First-principles data

Crystal  Symmetry  Case  Functional  Remark  Theoretical E_g [eV]  experiment
TiRhGe  -  (11-20) film, about 9 Å thick (on the ordered crystal's own axes), with Cu for the outermost Rh  DFT-PBEsol  -  0.00  -
GeSc2Te4  I-4m2  (100) surface, 14.6 Å film  DFT-HSE06  -  1.05  -
Sc3GeN  P4/mbm  (100)-oriented surface, 12.2 Å slab  DFT-HSE06  -  0.00  -
Au2BrI  P42cm  freestanding sheet, thickness of 4 layers  HSE06+D3(BJ)  -  1.16  -
Ag3Cu4  Cm  -  DFT-HSE06  -  0.00  -
Ta4GaTe4S4  F-43m  -  DFT-r2SCAN  -  0.00  -
InSbSe3  P3m1  -  HSE06+D3  -  0.90  InSbSe3 (α, orthorhombic): band gap 1.1 eV
Ti4CSb2  -  (001) film, about 14 Å thick (on the ordered crystal's own axes)  DFT-r2SCAN  -  0.00  -
Ta2NiSi2  C2/m  -  DFT-HSE06  -  0.00  -
Sc5AsSe5  C2/m  (100) surface, 5.7 Å film  DFT-PBEsol  -  0.00  -
TiPd  -  (100)-oriented film, approx. thickness 11 Å, Pt instead of the outermost Pd  DFT (LDA)  -  0.00  -
trirutile Cr2TeO6  -  (001)-oriented surface, 9.1 Å slab  DFT-HSE06  doubtful: the cell's symmetry or starting geometry may have kept it from a lower structure  2.91  -
CaMg3  P63/mmc  (10-11)-oriented surface, 3.9 Å slab  DFT-HSE06  -  0.00  -
Y6Ru5Ag  -  (001)-oriented film, ≈7-Å-thick layer, film plane {110} in the underlying cubic frame  DFT (LDA)  -  0.00  -
davemaoite (CaSiO3)  Pm-3m  -  HISS  -  7.32  -
ScCu4P2  R-3m  (11-20)-oriented surface, 3.9 Å slab  HSEsol  -  0.00  -
Sc2Pd4ZnIn  R-3m  (10-10) surface, 6.5 Å film  DFT-HSE06  -  0.00  -
CrRu2  C2/m  (100)-oriented surface, 18.5 Å slab  HSEsol  -  0.00  -
CsCuCdS2  Cmme  -  GW (G₀W₀@PBEsol)  -  3.09  -
SrScCuTe3  P21/m  (010)-oriented surface, 6.3 Å slab  MS1  -  0.77  -
Ru2PdNiSi4  Pm  -  DFT-HSE06  -  0.00  -
AmI2  P21/c  -  HISS  -  2.69  -
BaSrCrO4  P21/m  (100)-oriented surface, 11.1 Å slab  DFT-HSE06  -  2.59  -
Sr2ZnAsBi  Cmc21  -  DFT-HSE06  -  0.61  -
W4Mo4SeSTe14  P1  -  DFT-HSE06  -  1.05  -
Y3CoTe  P21/m  (010)-oriented surface, 5.8 Å slab  DFT-r2SCAN  -  0.00  -
Nb3Pd  Cmmm  (010)-oriented surface, 6.6 Å slab  r2SCAN+SOC  -  0.00  -
Hf2Ru6C  Fm-3m  -  r2SCAN+SOC  -  0.00  -
Zr2Ni2Sn  P42/mnm  (100)-oriented surface, 3.5 Å slab  DFT-HSE06  -  0.00  -
hexagonal YGaO3  P63cm  -  DFT-HSE06  -  4.76  -
CoAsS  Pca21  (010) surface, 11.0 Å film  HSEsol  -  0.95  bulk CoAsS (cobaltite, Pca21): band gap 0.5 eV
Y3AuZn2  P-3m1  -  DFT-HSE06  -  0.00  -